{"compound": "Al1 Cd1 Sb1 Se1", "space_group": "R3m, No. 160", "method": "PBEsol+U", "calculated minimum direct band gap [eV]": 0.401}
{"compound": "Ba2Sc2O5", "space_group": "P4/mmm", "method": "HSE06 hybrid DFT", "calculated minimum direct band gap [eV]": 2.985}
{"compound": "C6H14N4O4S2", "space_group": "P-1", "method": "DFT-LDA", "calculated minimum direct band gap [eV]": 2.307}
{"compound": "As3 Bi1 Se6", "space_group": "P21/m, No. 11", "system": "-1.5% (001) biaxial strain", "method": "B3LYP", "calculated minimum direct band gap [eV]": 1.812}